DFT results

Q: What does PET-OMAD-S (machine-learned potential) give for the (010) surface of Sn3Ge2Pb in Imm2 (6.7 Å film)?
A: The γ_surf is 0.67 J/m2.

Q: What does r²SCAN give for the (101) face of ThCr2Si2-type BaRh₂As₂ (thickness t = 3.8 Å) (remark: doubtful: it includes the strain energy of another functional's geometry)?
A: The γ_surf is 1.01 J/m2.

Task: estimate the PET-OMat-S (machine-learned potential) result for PtPdSi in F-43m.
Answer: bulk modulus 172 GPa

Task: estimate the rev-vdW-DF2 result for tetragonal YRu₂Si₂ in I4/mmm, tetragonal.
Answer: DOS within ~0.2 eV of EF 0.501 states/eV per atom

Q: What does PET-OMAD-S+D3(BJ) (machine-learned potential) give for monoclinic W₂Mo₂S₇Se in Pm, monoclinic?
A: The lowest ω_opt(Γ) (< 0 if imaginary) is 82.80 cm-1.

Task: estimate the PBEsol result for the (100) face of tetragonal LaIrSi₃ in I4mm, tetragonal (thickness t = 8.5 Å).
Answer: γ_surf 1.44 J/m2

Task: estimate the PBEsol result for the (111) surface of L12 LaPd3 in Pm-3m (9.6 Å film).
Answer: γ_surf 1.32 J/m2

Task: estimate the PBE+D3 result for a sheet of rhombohedral BiSbSe₃ in R3m, rhombohedral (1-layer) (remark: doubtful).
Answer: CBM depth below vacuum 4.94 eV

Q: What does r²SCAN give for substitutional vanadium on the Ta site in orthorhombic TiTaAl₆ in Cmmm, orthorhombic (1 of 4 replaced)?
A: The ΔE_sub is 0.25 eV.

Q: What does PBE+D3(BJ) give for substitutional P on the O site (site 1 of 2) in orthorhombic GeSiO₄ in C222₁, orthorhombic (1 of 16 replaced) (remark: doubtful: it includes the strain energy of another functional's geometry)?
A: The ΔE_sub is 5.25 eV.

Q: What does r²SCAN give for the (100) face of tetragonal Ti₂Mo₂CN in I4̄m2, tetragonal (thickness t = 4.2 Å)?
A: The DOS within ~0.2 eV of EF is 0.650 states/eV per atom.

Q: What does HSE06@PBE give for the (0001) face of α-gallium(III) oxide (thickness t = 9.1 Å)?
A: The computed Eg is 4.29 eV.
Experiment gives bulk Ga2O3 (α, corundum, R-3c) a band gap of 5.1 eV.